{"compound": "Ta₉Sn₂Pb", "space_group": "#12", "method": "HSE06 hybrid DFT", "remark": "doubtful", "Ta₃Sn–Ta₃Pb mixing energy (P4/mmm endmembers as reference) [meV per atom]": 0.049}